Computed values

Within HSE06, Hf2Co3NiSi4 (C222) is found to have a volume of 13 Å³/atom.

Within HSE06+D3, monoclinic Se₂S (P2₁, #4) (-3.6% biaxial strain in the (001) plane) is found to have a volume of 28 Å³/atom.

Within PBEsol, hexagonal MgWN₂ (P6₃/mmc, #194) is found to have a volume of 10 Å³/atom.

Within mBEEF, tetragonal Al₅PSb₄ (I4̄, #82) (at 3 GPa) is found to have a volume of 26 Å³/atom.

monoclinic RePd₆Au₂ (C2/m, #12) was studied in r2SCAN, where its volume equals 15 Å³/atom.

tetragonal WFeNi₆ (P4/mmm, #123) was studied in PET-OMat-S (machine-learned potential), where its volume equals 12 Å³/atom.

Within r2SCAN+rVV10, Hf4PbSe8Te2 (P3m1) is found to have a volume of 27 Å³/atom.

Within LDA, MgPbSSe (R3m) is found to have a volume of 22 Å³/atom.

rhombohedral Ge₅SSe₃Te (R3m, #160) (at 2 GPa) was studied in PBEsol, where its volume equals 21 Å³/atom.

Within PBEsol, tetragonal AlO (P4₁2₁2, #92) is found to have a volume of 15 Å³/atom.

rhombohedral AuAgCu₂In (R3m, #160) was studied in PBEsol, where its volume equals 16 Å³/atom.

rhombohedral MgPb₂Sn₂Se₅ (R3m, #160) was studied in PBEsol, where its volume equals 26 Å³/atom.